Ti-Mn-Al compound Ti4Mn4Al (space group R-3), element: Al, hole: whole | r²SCAN, with a whole hole (remark: may be 1 to 2 eV off in a magnet with no gap) | Al K-edge energy at the first inflection point (full core hole) 1558.4 eV | full-core-hole first-peak position in Al 1s XAS 1563.4 eV | photon energy of the most intense Al 1s NEXAFS resonance with a full core hole 1567.9 eV
Ti-Nb-Mn-Al compound Ti3NbMn6Al2 (space group P3m1), element: Al, hole: whole | r²SCAN, with a whole hole (remark: may be 1 to 2 eV off in a magnet with no gap) | Al K-edge energy at the first inflection point (full core hole) 1558.2 eV | full-core-hole first-peak position in Al 1s XAS 1558.9 eV | photon energy of the most intense Al 1s NEXAFS resonance with a full core hole 1565.2 eV